DFT results

1. Ni5Ca (space group Imma): DFT-r2SCAN net magnetization 0.37 T, degree of spin polarisation at the Fermi energy -69 %